{"formula": "rock-salt HgO (211) surface", "xc": "r2SCAN+rVV10", "remark": "perhaps lowered by a distortion", "surface energy γ [J/m2]": 0.53}
{"formula": "cubic CuBr(110)/tetragonal AlInP2(112) [zincblende (110)], coincidence cell 2", "xc": "r2SCAN+rVV10 with HSE06 band edges", "hole barrier from CuBr into AlInP2 [eV]": -0.0891, "electron barrier from AlInP2 into CuBr [eV]": -0.0888}